Computed values

BiGeTe$_3$ in P-31m by r²SCAN+rVV10 -> vibrational Helmholtz energy A$_{vib}$ at 50 K 18 meV atom⁻¹, vibrational Helmholtz energy A$_{vib}$ at 100 K 9 meV atom⁻¹, vibrational Helmholtz energy A$_{vib}$ at 200 K -22 meV atom⁻¹, vibrational Helmholtz energy A$_{vib}$ at 298 K -65 meV atom⁻¹, vibrational Helmholtz energy A$_{vib}$ at 600 K -241 meV atom⁻¹, vibrational Helmholtz energy A$_{vib}$ at 1000 K -534 meV atom⁻¹
C4H9CuNO3 in P21/c by r²SCAN+rVV10 -> vibrational Helmholtz energy A$_{vib}$ at 50 K 217 meV atom⁻¹, vibrational Helmholtz energy A$_{vib}$ at 100 K 216 meV atom⁻¹, vibrational Helmholtz energy A$_{vib}$ at 200 K 210 meV atom⁻¹, vibrational Helmholtz energy A$_{vib}$ at 298 K 201 meV atom⁻¹, vibrational Helmholtz energy A$_{vib}$ at 600 K 154 meV atom⁻¹, vibrational Helmholtz energy A$_{vib}$ at 1000 K 56 meV atom⁻¹
Ba2SrCaSb2O in Immm by r²SCAN+rVV10 -> vibrational Helmholtz energy A$_{vib}$ at 50 K 23 meV atom⁻¹, vibrational Helmholtz energy A$_{vib}$ at 100 K 17 meV atom⁻¹, vibrational Helmholtz energy A$_{vib}$ at 200 K -9 meV atom⁻¹, vibrational Helmholtz energy A$_{vib}$ at 298 K -46 meV atom⁻¹, vibrational Helmholtz energy A$_{vib}$ at 600 K -203 meV atom⁻¹, vibrational Helmholtz energy A$_{vib}$ at 1000 K -471 meV atom⁻¹
MnAg$_4$Sb$_2$S$_6$ in P2$_1$/c by r2SCAN -> vibrational Helmholtz energy A$_{vib}$ at 50 K 27 meV atom⁻¹, vibrational Helmholtz energy A$_{vib}$ at 100 K 21 meV atom⁻¹, vibrational Helmholtz energy A$_{vib}$ at 200 K -4 meV atom⁻¹, vibrational Helmholtz energy A$_{vib}$ at 298 K -40 meV atom⁻¹, vibrational Helmholtz energy A$_{vib}$ at 600 K -193 meV atom⁻¹, vibrational Helmholtz energy A$_{vib}$ at 1000 K -456 meV atom⁻¹
Ti3Ta2C4 in C2/m by r2SCAN -> vibrational Helmholtz energy A$_{vib}$ at 50 K 75 meV atom⁻¹, vibrational Helmholtz energy A$_{vib}$ at 100 K 74 meV atom⁻¹, vibrational Helmholtz energy A$_{vib}$ at 200 K 67 meV atom⁻¹, vibrational Helmholtz energy A$_{vib}$ at 298 K 54 meV atom⁻¹, vibrational Helmholtz energy A$_{vib}$ at 600 K -22 meV atom⁻¹, vibrational Helmholtz energy A$_{vib}$ at 1000 K -177 meV atom⁻¹
Hf-Ni compound Hf$_2$Ni in I4/mcm by r2SCAN -> vibrational Helmholtz energy A$_{vib}$ at 50 K 22 meV atom⁻¹, vibrational Helmholtz energy A$_{vib}$ at 100 K 17 meV atom⁻¹, vibrational Helmholtz energy A$_{vib}$ at 200 K -8 meV atom⁻¹, vibrational Helmholtz energy A$_{vib}$ at 298 K -44 meV atom⁻¹, vibrational Helmholtz energy A$_{vib}$ at 600 K -199 meV atom⁻¹, vibrational Helmholtz energy A$_{vib}$ at 1000 K -464 meV atom⁻¹
cesium sodium iridium oxide Cs$_2$Na$_2$IrO$_4$ in C2/m by r2SCAN -> vibrational Helmholtz energy A$_{vib}$ at 50 K 43 meV atom⁻¹, vibrational Helmholtz energy A$_{vib}$ at 100 K 39 meV atom⁻¹, vibrational Helmholtz energy A$_{vib}$ at 200 K 21 meV atom⁻¹, vibrational Helmholtz energy A$_{vib}$ at 298 K -7 meV atom⁻¹, vibrational Helmholtz energy A$_{vib}$ at 600 K -133 meV atom⁻¹, vibrational Helmholtz energy A$_{vib}$ at 1000 K -358 meV atom⁻¹
Cu2MgSnTe4 in I-42m by r²SCAN+rVV10 -> vibrational Helmholtz energy A$_{vib}$ at 50 K 23 meV atom⁻¹, vibrational Helmholtz energy A$_{vib}$ at 100 K 16 meV atom⁻¹, vibrational Helmholtz energy A$_{vib}$ at 200 K -10 meV atom⁻¹, vibrational Helmholtz energy A$_{vib}$ at 298 K -48 meV atom⁻¹, vibrational Helmholtz energy A$_{vib}$ at 600 K -207 meV atom⁻¹, vibrational Helmholtz energy A$_{vib}$ at 1000 K -478 meV atom⁻¹